Computed values

We ran PBEsol on Cs<sub>2</sub>Pb<sub>2</sub>ICl<sub>3</sub>Br<sub>2</sub> (space group Fmmm, orthorhombic) (remark: doubtful: the cell and its end members may not have kept one structure) and found that its mixing energy relative to CsPbCl<sub>2</sub>Br and CsPbI<sub>2</sub>Br in the P4/mmm structure is 6.1 meV/atom.